DFT results

Au on Si's site in diamond cubic Si (Fd-3m) (charge +1) was studied in GGA-PBEsol (remark: rough, as its electronic state depends on the k-points; the force constants are rough; sensitive to a small gap between the defect's levels), where its on-site force constant of Au (softest direction) equals 8.1 eV/Å², its on-site force constant of Au (intermediate direction) equals 8.1 eV/Å² and its on-site force constant of Au (stiffest direction) equals 13.7 eV/Å².